Computed values

compound	space group	system	theory	result
Bi$_2$S$_2$Se	#166	-	DD-r2SCANH	calculated minimum direct band gap 1.371 eV
ZnAg$_4$Sc$_5$	#123	uniaxially strained by -1.5% along [110]	DFT-PBEsol	density of states within about 0.2 eV of the Fermi energy 0.868 states/eV per atom; σ$_{uniaxial}$ (tensile > 0) -1.283 GPa
Au$_2$Ta$_2$C	#166	-	MACE-MPA-0 (machine-learned potential)	bulk elastic modulus 149 GPa
GaAs$_5$Se$_6$Te$_3$	#156	-	B3LYP	calculated E$_{gap}$ 0.92 eV
Pd$_2$Nb$_3$Ti$_3$	#155	-	DFT (LDA)	density of states within about 0.2 eV of the Fermi energy 0.820 states/eV per atom
C2Cl4N3P	Cmcm	at 2 GPa	evGW0@r2SCAN	calculated E$_{gap}$ 6.27 eV
NbHfF$_6$	#225	(111) in-plane biaxial strain of +1%	DFT-r2SCAN	lattice parameter a 8.276 Å; calculated density 4.520 g cm⁻³; ⟨d$_{NN}$⟩ 2.025 Å; smallest first-neighbour distance of fluorine 2.010 Å; maximum first-shell F–neighbour separation r$_{max}$ 2.128 Å; out-of-plane strain ε$_⊥$ for the (111) orientation -2.223 %
In$_4$NAs$_2$Sb	#160	uniaxially strained by -1% along [0001]	PET-OMat-S (machine-learned potential)	average volume per atom 27.5 Å³ per atom